## MoSCl3 in P-1, no. 2, point defect Se(Cl) (site 2 of 3), 1 in 24
MACE-MPA-0+D3(BJ) (machine-learned potential) results
substitution energy: 1.19 eV

## GaCuHf4C2 in P-6m2, no. 187, point defect Ni(Cu), 1 in 4
HSE06 results
remark: doubtful: it includes the strain energy of another functional's geometry
substitution energy: -0.43 eV

## Cu2Mg2Ca3As4 in P-3m1, no. 164, point defect Bi(Ca) (9-fold site), 1 in 9
PBEsol results
substitution energy: 3.56 eV

## ordered HgSn0.5Si0.5As2 in I-4, no. 82, point defect Tl(Hg) (site 2 of 2), 1 in 8
PBEsol results
substitution energy: 0.41 eV